revPBE+D3(BJ) gives Tl (P63/mmc) a lowest optical phonon at the zone centre (negative if imaginary) of 37.29 cm⁻¹.
DFT-r2SCAN gives LiNbS3 (#161) a mean electron mass of 0.72 electron masses.
Stillinger-Weber (force field) predicts that Zn3SeTe2 (#20) has a bulk modulus of 69 GPa.
DFT-PBEsol gives ZrNbTi2Ge2Si6 (#5) an energy of formation of -0.61 eV per atom.
DFT-PBEsol gives LaB6 (Pm-3m) (+3% shear strain between [110] and [001]) a calculated band gap of 0.00 eV.
PET-MAD-S 1.6+D3(BJ) (machine-learned potential) gives ordered MoS0.5SeTe0.5 (#156) (-1.5% equibiaxial strain in (0001)) an energy relative to the unstrained cell of 5.479 meV/atom and a mean in-plane stress, positive in tension of -2.885 GPa.
SevenNet-0 (machine-learned potential) gives Sr2NbRuO6 (I4/m) a volume of 13.0 Å³ per atom.
DFT-PBE gives Sr2TiSnO6 (#123) a lattice constant a of 5.687 Å, a lattice constant c of 4.041 Å, a density of 5.561 g/cm³, a mean distance to the nearest neighbour of 2.155 Å, a shortest distance from Sn to its first shell of neighbours of 2.021 Å and a longest distance from Sn to its first shell of neighbours of 2.062 Å.